First-principles data

bismuth sulfobromide (BiSBr) [No. 62]
functional: r²SCAN+rVV10
computed Kane energy at the minimum direct band gap: 0.82 eV
computed blueshift of the optical absorption onset from the electronic band gap: 0.15 eV

LiAgTe2 [Pnma]
functional: r²SCAN+rVV10
computed Kane energy at the minimum direct band gap: 1.35 eV

β-gallium(III) selenide
functional: r²SCAN+rVV10
computed Kane energy at the minimum direct band gap: 2.77 eV
computed blueshift of the optical absorption onset from the electronic band gap: 0.23 eV

KAuCl3 [I4/m]
functional: r²SCAN+rVV10
computed Kane energy at the minimum direct band gap: 2.15 eV

chalcopyrite zinc tin arsenide
functional: r²SCAN+rVV10
computed Kane energy at the minimum direct band gap: 14.51 eV

titanyl bromide (TiOBr$_2$) [No. 44]
functional: r²SCAN+rVV10
computed Kane energy at the minimum direct band gap: 0.03 eV

Rb$_2$Zn$_4$As$_3$H [No. 164]
functional: r²SCAN+D3
computed Kane energy at the minimum direct band gap: 0.43 eV

Be2TaN3 [P-3m1]
functional: DFT (r2SCAN)
computed Kane energy at the minimum direct band gap: 0.65 eV

B$_3$AsSe$_6$ [No. 157]
functional: DFT (r2SCAN)
computed Kane energy at the minimum direct band gap: 0.06 eV

K$_4$HgP$_2$ [No. 166]
functional: r²SCAN+rVV10
computed Kane energy at the minimum direct band gap: 0.00 eV
computed blueshift of the optical absorption onset from the electronic band gap: 0.63 eV

Ge$_2$TeSe [No. 8], gap: HSE06, wavelength: 589, thickness: 100
functional: DFT (r2SCAN)
computed Kane energy at the minimum direct band gap: 1.82 eV

LiYSe$_2$ [No. 8]
functional: r²SCAN+rVV10
computed Kane energy at the minimum direct band gap: 0.00 eV

1T-TiS2 [P-3m1]
functional: r²SCAN+D4
computed Kane energy at the minimum direct band gap: 2.02 eV

LiSr4B3N6 [Im-3m]
functional: DFT (r2SCAN)
computed Kane energy at the minimum direct band gap: 0.00 eV

GeNb2O6 [Cc]
functional: DFT (r2SCAN)
computed Kane energy at the minimum direct band gap: 0.00 eV

Sn2NBr [C2/c]
functional: DFT (r2SCAN)
computed Kane energy at the minimum direct band gap: 0.09 eV
computed blueshift of the optical absorption onset from the electronic band gap: 1.08 eV

RbMgAs [No. 129]
functional: r²SCAN+rVV10
computed Kane energy at the minimum direct band gap: 5.91 eV
computed blueshift of the optical absorption onset from the electronic band gap: 0.14 eV

beryllium arsenide (Be$_3$As$_2$) [No. 224]
functional: r²SCAN+rVV10
computed Kane energy at the minimum direct band gap: 0.70 eV

BaAgF$_5$ [No. 119]
functional: r²SCAN+rVV10
computed Kane energy at the minimum direct band gap: 0.00 eV

cesium palladium iodide Cs₂PdI₄ [No. 123]
functional: r²SCAN+rVV10
computed Kane energy at the minimum direct band gap: 0.00 eV

LiCu$_2$VS$_4$ [No. 111]
functional: r²SCAN+rVV10
computed Kane energy at the minimum direct band gap: 0.00 eV

Y$_6$PdBr$_{10}$ [No. 2]
functional: r²SCAN+rVV10
computed Kane energy at the minimum direct band gap: 0.34 eV

Ba3SrTa2O9 [P63/m], gap: G0W0, wavelength: 233, thickness: 500
functional: r²SCAN+rVV10
computed Kane energy at the minimum direct band gap: 0.00 eV

K$_2$GeAs$_2$ [No. 72]
functional: r²SCAN+rVV10
computed Kane energy at the minimum direct band gap: 0.18 eV
computed blueshift of the optical absorption onset from the electronic band gap: 0.33 eV